DFT-r2SCAN gives Pt3 Sc2 Zr1 in Cmmm an ω_p of 6.03 eV, a √⟨v_F²⟩ of 5.88 ×10⁵ m/s, a ρ_0λ product of 8.36 ×10⁻¹⁶ Ω m², a ħω_p,min of 5.61 eV, a max. plasma freq. of 6.31 eV and a resistivity–mean free path product along the best axis of 7.65 ×10⁻¹⁶ Ω m².

DFT-r2SCAN gives Ga6 Sc1 Ti1 in P4/mmm an ω_p of 5.56 eV, a √⟨v_F²⟩ of 7.49 ×10⁵ m/s, a ρ_0λ product of 12.9 ×10⁻¹⁶ Ω m², a ħω_p,min of 5.41 eV, a max. plasma freq. of 5.85 eV and a resistivity–mean free path product along the best axis of 11.4 ×10⁻¹⁶ Ω m².

DFT-r2SCAN predicts that Ho2Ni2Pb in Cmmm has an ω_p of 4.68 eV, a √⟨v_F²⟩ of 5.44 ×10⁵ m/s, a ρ_0λ product of 13.5 ×10⁻¹⁶ Ω m², a ħω_p,min of 2.63 eV, a max. plasma freq. of 5.58 eV and a resistivity–mean free path product along the best axis of 10.6 ×10⁻¹⁶ Ω m².

DFT-r2SCAN gives Ca1 La1 Y4 in C2/m an ω_p of 1.79 eV, a √⟨v_F²⟩ of 2.21 ×10⁵ m/s, a ρ_0λ product of 35.5 ×10⁻¹⁶ Ω m², a ħω_p,min of 1.32 eV, a max. plasma freq. of 2.27 eV and a resistivity–mean free path product along the best axis of 23.4 ×10⁻¹⁶ Ω m².

DFT-r2SCAN gives Sc6Cu5Zn in Cmmm an ω_p of 4.51 eV, a √⟨v_F²⟩ of 4.65 ×10⁵ m/s, a ρ_0λ product of 11.8 ×10⁻¹⁶ Ω m², a ħω_p,min of 4.33 eV, a max. plasma freq. of 4.66 eV and a resistivity–mean free path product along the best axis of 11.3 ×10⁻¹⁶ Ω m².

DFT-r2SCAN gives Nb2MoCu in P4/mmm an ω_p of 5.19 eV, a √⟨v_F²⟩ of 4.20 ×10⁵ m/s, a ρ_0λ product of 8.87 ×10⁻¹⁶ Ω m², a ħω_p,min of 5.00 eV, a max. plasma freq. of 5.55 eV and a resistivity–mean free path product along the best axis of 7.55 ×10⁻¹⁶ Ω m².

r²SCAN+rVV10 gives Cu2 Hg1 Se2 Sn1 Te2 in Fmm2 an ω_p of 0.66 eV, a √⟨v_F²⟩ of 3.31 ×10⁵ m/s, a ρ_0λ product of 430 ×10⁻¹⁶ Ω m², a ħω_p,min of 0.59 eV, a max. plasma freq. of 0.74 eV and a resistivity–mean free path product along the best axis of 318 ×10⁻¹⁶ Ω m².

DFT-r2SCAN gives MgCu4Sn-type LaMgNi4 an ω_p of 3.16 eV, a √⟨v_F²⟩ of 3.02 ×10⁵ m/s, a ρ_0λ product of 16.4 ×10⁻¹⁶ Ω m² and a spin polarization of the current of -30 %.

DFT-r2SCAN predicts that B2 C1 Cu2 N1 Y2 in P4mm has an ω_p of 3.76 eV, a √⟨v_F²⟩ of 5.52 ×10⁵ m/s, a ρ_0λ product of 20.6 ×10⁻¹⁶ Ω m², a ħω_p,min of 2.75 eV, a max. plasma freq. of 4.17 eV and a resistivity–mean free path product along the best axis of 17.2 ×10⁻¹⁶ Ω m².

DFT-r2SCAN predicts that Sn1 Ta1 V2 in P4/mmm has an ω_p of 3.08 eV, a √⟨v_F²⟩ of 2.79 ×10⁵ m/s, a ρ_0λ product of 15.6 ×10⁻¹⁶ Ω m², a ħω_p,min of 3.02 eV, a max. plasma freq. of 3.21 eV and a resistivity–mean free path product along the best axis of 15.4 ×10⁻¹⁶ Ω m².

DFT-r2SCAN predicts that ThPtIn in P-62m has an ω_p of 2.83 eV, a √⟨v_F²⟩ of 4.04 ×10⁵ m/s, a ρ_0λ product of 29.2 ×10⁻¹⁶ Ω m², a ħω_p,min of 2.22 eV, a max. plasma freq. of 3.75 eV and a resistivity–mean free path product along the best axis of 17.9 ×10⁻¹⁶ Ω m².

DFT-r2SCAN predicts that Pd5CuIn2 in Pbam has an ω_p of 4.52 eV, a √⟨v_F²⟩ of 6.44 ×10⁵ m/s, a ρ_0λ product of 16.4 ×10⁻¹⁶ Ω m², a ħω_p,min of 4.14 eV, a max. plasma freq. of 5.03 eV and a resistivity–mean free path product along the best axis of 14.3 ×10⁻¹⁶ Ω m².

DFT-r2SCAN gives Co7 Sc2 in C2/m an ω_p of 3.93 eV, a √⟨v_F²⟩ of 2.93 ×10⁵ m/s, a ρ_0λ product of 12.6 ×10⁻¹⁶ Ω m², a ħω_p,min of 3.75 eV, a max. plasma freq. of 4.26 eV and a resistivity–mean free path product along the best axis of 11.0 ×10⁻¹⁶ Ω m².

DFT-r2SCAN gives Sn (tin) in Pm-3m an ω_p of 10.51 eV, a √⟨v_F²⟩ of 14.9 ×10⁵ m/s and a ρ_0λ product of 6.95 ×10⁻¹⁶ Ω m².

DFT-r2SCAN gives Nb3 Si4 Y2 in P4_12_12 an ω_p of 1.75 eV, a √⟨v_F²⟩ of 2.44 ×10⁵ m/s, a ρ_0λ product of 42.3 ×10⁻¹⁶ Ω m², a ħω_p,min of 1.30 eV, a max. plasma freq. of 1.94 eV and a resistivity–mean free path product along the best axis of 36.5 ×10⁻¹⁶ Ω m².

DFT-r2SCAN gives Sm2 Tl1 in Pmmn an ω_p of 1.91 eV, a √⟨v_F²⟩ of 2.99 ×10⁵ m/s, a ρ_0λ product of 42.6 ×10⁻¹⁶ Ω m², a ħω_p,min of 1.83 eV, a max. plasma freq. of 2.00 eV and a resistivity–mean free path product along the best axis of 38.5 ×10⁻¹⁶ Ω m².

DFT-r2SCAN gives Mg1 Pt1 Zn1 in P-62m an ω_p of 6.19 eV, a √⟨v_F²⟩ of 9.37 ×10⁵ m/s, a ρ_0λ product of 12.6 ×10⁻¹⁶ Ω m², a ħω_p,min of 5.90 eV, a max. plasma freq. of 6.33 eV and a resistivity–mean free path product along the best axis of 12.3 ×10⁻¹⁶ Ω m².

DFT-r2SCAN predicts that Au8 Ti2 Zn1 in C2/m has an ω_p of 3.38 eV, a √⟨v_F²⟩ of 4.17 ×10⁵ m/s, a ρ_0λ product of 19.2 ×10⁻¹⁶ Ω m², a ħω_p,min of 2.87 eV, a max. plasma freq. of 4.01 eV and a resistivity–mean free path product along the best axis of 14.2 ×10⁻¹⁶ Ω m².

DFT-r2SCAN predicts that YZr in Pbcm has an ω_p of 2.47 eV, a √⟨v_F²⟩ of 2.82 ×10⁵ m/s, a ρ_0λ product of 24.0 ×10⁻¹⁶ Ω m², a ħω_p,min of 2.21 eV, a max. plasma freq. of 2.61 eV and a resistivity–mean free path product along the best axis of 21.1 ×10⁻¹⁶ Ω m².

DFT-r2SCAN predicts that B1 Fe2 Ga2 La1 in P4/mmm has an ω_p of 1.89 eV, a √⟨v_F²⟩ of 2.57 ×10⁵ m/s, a ρ_0λ product of 38.0 ×10⁻¹⁶ Ω m², a ħω_p,min of 1.42 eV, a max. plasma freq. of 2.08 eV and a resistivity–mean free path product along the best axis of 31.1 ×10⁻¹⁶ Ω m².

DFT-r2SCAN gives Zr2Co2Si in C2/c an ω_p of 2.68 eV, a √⟨v_F²⟩ of 2.11 ×10⁵ m/s, a ρ_0λ product of 16.0 ×10⁻¹⁶ Ω m², a ħω_p,min of 2.17 eV, a max. plasma freq. of 3.16 eV and a resistivity–mean free path product along the best axis of 11.7 ×10⁻¹⁶ Ω m².

DFT-r2SCAN gives Ag3 Ca3 P1 in Cmcm an ω_p of 2.91 eV, a √⟨v_F²⟩ of 5.03 ×10⁵ m/s, a ρ_0λ product of 33.1 ×10⁻¹⁶ Ω m², a ħω_p,min of 1.03 eV, a max. plasma freq. of 3.99 eV and a resistivity–mean free path product along the best axis of 19.0 ×10⁻¹⁶ Ω m².

DFT-r2SCAN predicts that Cu5 Fe1 Ga2 in P4/mmm has an ω_p of 6.76 eV, a √⟨v_F²⟩ of 7.62 ×10⁵ m/s, a ρ_0λ product of 9.97 ×10⁻¹⁶ Ω m², a ħω_p,min of 6.27 eV, a max. plasma freq. of 7.00 eV and a resistivity–mean free path product along the best axis of 8.90 ×10⁻¹⁶ Ω m².

DFT-r2SCAN gives HfZrGe4 in Amm2 an ω_p of 3.67 eV, a √⟨v_F²⟩ of 5.87 ×10⁵ m/s, a ρ_0λ product of 23.7 ×10⁻¹⁶ Ω m², a ħω_p,min of 2.28 eV, a max. plasma freq. of 4.24 eV and a resistivity–mean free path product along the best axis of 17.6 ×10⁻¹⁶ Ω m².

DFT-r2SCAN gives Co6 Fe1 Ge1 in P-6m2 an ω_p of 4.58 eV, a √⟨v_F²⟩ of 2.95 ×10⁵ m/s, a ρ_0λ product of 10.9 ×10⁻¹⁶ Ω m², a ħω_p,min of 4.30 eV, a max. plasma freq. of 5.10 eV and a resistivity–mean free path product along the best axis of 8.84 ×10⁻¹⁶ Ω m².

DFT-r2SCAN predicts that ordered Ba0.75Ca0.25Au in P4/mmm has an ω_p of 4.25 eV, a √⟨v_F²⟩ of 5.31 ×10⁵ m/s, a ρ_0λ product of 15.7 ×10⁻¹⁶ Ω m², a ħω_p,min of 4.24 eV, a max. plasma freq. of 4.25 eV and a resistivity–mean free path product along the best axis of 15.1 ×10⁻¹⁶ Ω m².

DFT-r2SCAN predicts that Ag1 Fe2 Pt8 in C2/m has an ω_p of 3.56 eV, a √⟨v_F²⟩ of 3.39 ×10⁵ m/s, a ρ_0λ product of 15.8 ×10⁻¹⁶ Ω m², a ħω_p,min of 3.35 eV, a max. plasma freq. of 3.69 eV and a resistivity–mean free path product along the best axis of 14.3 ×10⁻¹⁶ Ω m².

DFT-r2SCAN predicts that Ag6AuZn2 in C2/m has an ω_p of 7.52 eV, a √⟨v_F²⟩ of 11.8 ×10⁵ m/s, a ρ_0λ product of 10.7 ×10⁻¹⁶ Ω m², a ħω_p,min of 7.00 eV, a max. plasma freq. of 8.00 eV and a resistivity–mean free path product along the best axis of 9.03 ×10⁻¹⁶ Ω m².

DFT-r2SCAN predicts that Bi1 Ni2 Zr2 in P4/mbm has an ω_p of 3.15 eV, a √⟨v_F²⟩ of 4.17 ×10⁵ m/s, a ρ_0λ product of 22.5 ×10⁻¹⁶ Ω m², a ħω_p,min of 2.41 eV, a max. plasma freq. of 4.25 eV and a resistivity–mean free path product along the best axis of 13.0 ×10⁻¹⁶ Ω m².

DFT-r2SCAN predicts that B2 Ir3 in Fdd2 has an ω_p of 3.95 eV, a √⟨v_F²⟩ of 3.38 ×10⁵ m/s, a ρ_0λ product of 13.0 ×10⁻¹⁶ Ω m², a ħω_p,min of 3.27 eV, a max. plasma freq. of 4.61 eV and a resistivity–mean free path product along the best axis of 11.2 ×10⁻¹⁶ Ω m².

DFT-r2SCAN gives Co3Zn2Ga2 in R-3m an ω_p of 3.93 eV, a √⟨v_F²⟩ of 3.73 ×10⁵ m/s, a ρ_0λ product of 12.5 ×10⁻¹⁶ Ω m², a ħω_p,min of 3.55 eV, a max. plasma freq. of 4.11 eV and a resistivity–mean free path product along the best axis of 11.7 ×10⁻¹⁶ Ω m².

DFT-r2SCAN gives Al1 Ir2 La1 Ti1 in I-4m2 an ω_p of 3.48 eV, a √⟨v_F²⟩ of 3.58 ×10⁵ m/s, a ρ_0λ product of 15.4 ×10⁻¹⁶ Ω m², a ħω_p,min of 2.75 eV, a max. plasma freq. of 3.79 eV and a resistivity–mean free path product along the best axis of 13.0 ×10⁻¹⁶ Ω m².